Calculated properties

According to PBEsol, Al5P2AsSb2 (space group R3m) has a calculated energy gap of 0.29 eV.

At the OFR2 level, MgPd<sub>2</sub>Cu (space group No. 123) shows a calculated energy gap of 0.00 eV.

At the PBEsol+DMFT level, TiHf<sub>2</sub>S<sub>2</sub>Se<sub>4</sub> (space group No. 5) shows a calculated energy gap of 0.37 eV.

According to BEEF-vdW, Ta<sub>6</sub>C<sub>5</sub> (space group No. 12) (ε<sub>biax</sub> = +2% in the (001) plane) has a calculated energy gap of 0.00 eV.

According to HSE06, Al<sub>3</sub>PSb<sub>2</sub> (space group No. 156) has a calculated energy gap of 1.00 eV.

According to revPBE0, InAlB2N4 (space group Pm) (-2.25% uniaxial strain along [001]) has a calculated energy gap of 4.44 eV.

At the DD-RSH-CAM level, BaCu<sub>2</sub>O<sub>2</sub> (space group No. 141) shows a calculated energy gap of 3.51 eV.

At the HISS level, WMo<sub>2</sub>Se<sub>2</sub>Te<sub>4</sub> (space group No. 156) (ε<sub>biax</sub> = +1% in the (0001) plane) shows a calculated energy gap of 0.71 eV.